Calculated properties

LAK predicts that TiNi2Cu (space group Pmmn) (with the a axis shorter than b) (remark: not checked against measurements) has a total Fermi surface area, summed over both spins of 25.7 Å⁻², a Fermi velocity averaged over the Fermi surface of 4.23 ×10⁵ m/s and a DOS at E_F of 0.505 states/(eV atom).
RPBE predicts that gamma-titanium monoaluminide (space group P4/mmm, no. 123) (remark: not checked against measurements) has a total Fermi surface area, summed over both spins of 33.6 Å⁻², a Fermi velocity averaged over the Fermi surface of 4.18 ×10⁵ m/s and a DOS at E_F of 0.899 states/(eV atom).
RPBE predicts that rock-salt ZrN (space group Fm-3m) (remark: not checked against measurements) has a total Fermi surface area, summed over both spins of 45.1 Å⁻², a Fermi velocity averaged over the Fermi surface of 10.2 ×10⁵ m/s and a DOS at E_F of 0.345 states/(eV atom).
LAK predicts that breithauptite (nickel monoantimonide) (remark: not checked against measurements) has a total Fermi surface area, summed over both spins of 29.0 Å⁻², a Fermi velocity averaged over the Fermi surface of 8.83 ×10⁵ m/s and a DOS at E_F of 0.377 states/(eV atom).
r2SCAN with spin–orbit coupling gives half-Heusler MgPdSb (space group F-43m, no. 216) (remark: not checked against measurements) a total Fermi surface area, summed over both spins of 25.8 Å⁻², a Fermi velocity averaged over the Fermi surface of 8.94 ×10⁵ m/s and a DOS at E_F of 0.401 states/(eV atom).
r2SCAN with spin–orbit coupling gives CrB-type vanadium monoboride (remark: not checked against measurements) a total Fermi surface area, summed over both spins of 22.7 Å⁻², a Fermi velocity averaged over the Fermi surface of 4.65 ×10⁵ m/s and a DOS at E_F of 0.286 states/(eV atom).
PBEsol predicts that TiPt8 (space group I4/mmm, no. 139) (remark: not checked against measurements) has a total Fermi surface area, summed over both spins of 41.6 Å⁻², a Fermi velocity averaged over the Fermi surface of 5.28 ×10⁵ m/s and a DOS at E_F of 0.981 states/(eV atom).
TASK gives Li2PdIn (space group F-43m) (remark: not checked against measurements) a total Fermi surface area, summed over both spins of 33.5 Å⁻², a Fermi velocity averaged over the Fermi surface of 10.7 ×10⁵ m/s and a DOS at E_F of 0.327 states/(eV atom).
HSE06 gives Mg2Cu (space group Fddd, no. 70) (a < b < c) (remark: not checked against measurements) a total Fermi surface area, summed over both spins of 21.9 Å⁻², a Fermi velocity averaged over the Fermi surface of 10.9 ×10⁵ m/s and a DOS at E_F of 0.240 states/(eV atom).
r2SCAN with spin–orbit coupling gives RhBe (space group Pm-3m) (remark: not checked against measurements) a total Fermi surface area, summed over both spins of 56.2 Å⁻², a Fermi velocity averaged over the Fermi surface of 8.47 ×10⁵ m/s and a DOS at E_F of 0.671 states/(eV atom).
PBEsol gives CaPd5 (space group P6/mmm, no. 191) (remark: not checked against measurements) a total Fermi surface area, summed over both spins of 33.2 Å⁻², a Fermi velocity averaged over the Fermi surface of 4.76 ×10⁵ m/s and a DOS at E_F of 0.868 states/(eV atom).
PBEsol gives Ti2Rh (space group I4/mmm, no. 139) (remark: not checked against measurements) a total Fermi surface area, summed over both spins of 21.4 Å⁻², a Fermi velocity averaged over the Fermi surface of 4.77 ×10⁵ m/s and a DOS at E_F of 0.420 states/(eV atom).